First-principles data

## orthorhombic lithium iron fluoride (Li2FeF4) (Cmcm, No. 63)
r2SCAN+U results
calculated band gap Eg: 2.90 eV

## CdFe2Te4 (I-42m)
hybrid DFT (HSE06) results
calculated band gap Eg: 1.04 eV

## cubic lithium scandium silicide (LiScSi) (F-43m, No. 216)
hybrid DFT (HSE06) results
calculated band gap Eg: 1.07 eV

## K2Cd4MnO4(ClO4)(OH)8 (P1)
hybrid DFT (HSE06) results
calculated band gap Eg: 1.76 eV

## TaN2 (C2/m)
r2SCAN+rVV10 results
calculated band gap Eg: 0.48 eV

## orthorhombic ditungsten boride (Fddd, No. 70)
DFT (r2SCAN) results
calculated band gap Eg: 0.00 eV
experimental value: W2B (I4/mcm): band gap = 0 eV (a metal, no gap)

## hexagonal magnesium vanadium selenide (MgV2Se3) (P6_3/mmc, No. 194)
hybrid DFT (HSE06) results
calculated band gap Eg: 2.57 eV

## monoclinic potassium sodium silver telluride (KNaAg2Te2) (C2/m, No. 12)
r2SCAN+rVV10 results
calculated band gap Eg: 0.67 eV